Calculated properties

Formula	Symmetry	System	Method	Remark	Result
Sr₂Pt₄AlSi₃	P-4m2	neutral aluminum on the strontium site, 30-atom supercell, referenced to the pure elements	PBEsol	-	formation energy 2.9 eV
Hf2S2SeTe	Pm	Y substituting for Hf (next to 2 S, 2 Se and 2 Te), 1 in 8	PBEsol	doubtful: it includes the strain energy of another functional's geometry	substitution energy -0.4 eV